bare Ni(111), ordered monolayer of the phosphonic acid C12H27O3P (R-PO(OH)2 → RPO3H* + ½ H2, R = dodecyl), 3.85 molecules per nm², 1 per cell by BEEF-vdW on rev-vdW-DF2 geometries (remark: not checked against measurements; uncertain by about 0.2 μB) → ΔM_spin of the FM slab upon adsorption 0.2 μB per molecule